First-principles data

- ordered Sr$_{0.5}$Ba$_{0.5}$F$_2$ [R$\bar{3}$m]: PET-MAD-S 1.6 (machine-learned potential) lowest optical phonon at the zone centre (negative if imaginary) 81.22 cm⁻¹, mean lattice thermal conductivity at 300 K 4.175 W/(m K), lattice thermal conductivity across the c axis at 300 K 4.085 W/(m K), lattice thermal conductivity along the c axis at 300 K 4.354 W/(m K), mean lattice thermal conductivity at 300 K with a single isotope of each element 4.181 W/(m K)